1. Pd(acac)2 adsorbed on hydroxylated α-Al2O3(0001), with 15.3 bridging OH per nm², coverage 0.73 per nm², intact: RPBE-D3//r²SCAN+rVV10 (remark: not checked against measurements) binding energy to the surface (negative if bound) -1.68 eV
2. Co(0001) with adsorbed CH3CN: optB88-vdW//rev-vdW-DF2 (remark: the same calculation in rev-vdW-DF2 missed its lab check) ΔE_ads (negative for stable adsorption) -1.65 eV, reaction energy to form it from the gases CH4, NH3 and H2 1.65 eV
3. SF6 adsorbed on 4H-SiC(0001), with one OH on each top Si atom, coverage 1.02 per nm², intact: r²SCAN+rVV10 (remark: not checked against measurements; an idealized termination) binding energy to the surface (negative if bound) -0.24 eV
4. Ti(N(CH3)2)4 adsorbed on Si-terminated C54-TiSi2(111) precovered with 8.8 Cl per nm², surface cell area 1.82 nm²: optB88-vdW//rev-vdW-DF2 (remark: the same calculation in rev-vdW-DF2 missed its lab check on clean surfaces; the surface itself rearranges; an adsorbed state may be short-lived; only a state on top of the layer, and a chemisorbed one may have been missed; may include a further rebuilding of the surface) ΔE_ads (negative for stable adsorption) -1.09 eV
5. Pt(111) with adsorbed NHNH: rev-vdW-DF2 (remark: this method missed its lab check) ΔE_ads (negative for stable adsorption) -1.62 eV, formation energy w.r.t. NH3(g) + H2(g) 1.63 eV
6. NO on a Si(100)-(2×1) slab whose dimer atoms each carry one Cl, molecularly adsorbed at 0.85 per nm²: rev-vdW-DF2//r²SCAN+rVV10 (remark: not checked against measurements; the gap nearly closes, so it's sensitive to the cell and method; at best metastable, as a reacted form is lower in r2SCAN+rVV10) binding energy to the surface (negative if bound) -0.11 eV
7. surface-bound I atom on Al-terminated RuAl(100): rev-vdW-DF2 (remark: this method missed its lab check) ΔE_ads (negative for stable adsorption) -3.11 eV, formation energy w.r.t. HI(g) + H2(g) -1.99 eV
8. Hf(OtBu)4 adsorbed on TiN(111), with a full layer of O in the places of the next N, and H on one O in three, coverage 0.62 per nm², intact: vdW-DF2 (remark: not checked against measurements; an idealized termination; at best metastable, as a reacted form is lower in r2SCAN+rVV10) binding energy to the surface (negative if bound) -0.96 eV
9. SiH3Cl adsorption complex on clean Mo(110), molecularly adsorbed at 0.89 per nm²: rev-vdW-DF2 (remark: the same calculation in r2SCAN+rVV10 missed its lab check; at best metastable, as a reacted form is lower in r2SCAN+rVV10) binding energy to the surface (negative if bound) -2.52 eV
10. GaCl3/hydroxylated β-Ga2O3(010) with terminal and bridging OH coverages of 5.8 and 5.8 nm⁻² respectively, molecularly adsorbed at 0.73 per nm²: ωB97M-V//r²SCAN+rVV10 (remark: not checked against measurements; counts from the monomer, though the vapour can be largely dimers) binding energy to the surface (negative if bound) -1.93 eV
11. O2 adsorbed on Ru(0001) precovered with 1.9 (EtCp) per nm², 1.59 nm² cell: optB88-vdW//rev-vdW-DF2 (remark: the same calculation in rev-vdW-DF2 missed its lab check on clean surfaces; an adsorbed state may be short-lived) ΔE_ads (negative for stable adsorption) -2.61 eV
12. HCOOH on clean α-MoO3(010), molecularly adsorbed at 0.77 per nm²: RPBE-D3//r²SCAN+rVV10 binding energy to the surface (negative if bound) -0.28 eV